First-principles data

We ran r²SCAN+rVV10 on Cs<sub>2</sub>MnSnTe<sub>4</sub> (No. 70) and found that its bulk modulus divided by modulus of rigidity is 2.29, its v<sub>l</sub> is 2.12 km s⁻¹, its transverse sound velocity is 1.11 km s⁻¹, its Debye-averaged speed of sound is 1.25 km s⁻¹, its Debye temp. is 108 K and its lower limit of lattice thermal conductivity is 0.20 W/m·K. When Mn<sub>2</sub>NbGa (No. 225) is calculated with DFT (r2SCAN), the V/N is 15 Å³/atom. When Cr<sub>3</sub>Nb<sub>5</sub>Se<sub>20</sub> (No. 6) is calculated with r²SCAN+rVV10, the V/N is 22 Å³/atom. When CeAc<sub>2</sub>CrO<sub>6</sub> (No. 225) is calculated with r²SCAN+U, the abs(m<sub>spin</sub>) on Ce (SOC) is 0.83 μB and the abs(m<sub>spin</sub>) on Cr (SOC) is 2.34 μB. We ran DFT (r2SCAN) on Ce4US5 (I4/m) and found that its first-neighbor distance r(U–S) is 2.85 Å and its first-neighbor distance r(Ce–S) is 2.87 Å. When Rb<sub>2</sub>PbCd<sub>2</sub>Te<sub>4</sub> (No. 12) is calculated with r²SCAN+rVV10, the heat of formation is -0.8 eV/atom. We ran DFT (r2SCAN) on Ba3Au4 (R-3) and found that its Fermi-level DOS including spin-orbit effects is 0.62 per eV per atom. When MgV2O5 (Cmcm) is calculated with hybrid DFT (HSE06), the maximum magnitude of the atomic-sphere moment μ(V) is 0.70 μB.